zinc blende gallium(III) phosphide, sodium substituting for gallium (Na_Ga), charge state -2, free-carrier scattering neglected, defect concentration 1 × 10²⁰ cm⁻³ / PBEsol (partly with r²SCAN force constants) + T-matrix and Boltzmann transport (remark: the same calculation in r2SCAN missed its lab check on dopants that give free carriers; the defect's scattering is probably a little low) / lattice thermal conductivity suppression (1 − κ_L/κ_L,0) at room temperature 69 % / defect-induced thermal resistivity at room temperature 23 m K/kW